Calculated properties

Within DFT-r2SCAN, the (010) surface of TiGeSi (C2/c) is found to have an E$_{surf}$ of 1.4 J/m^2.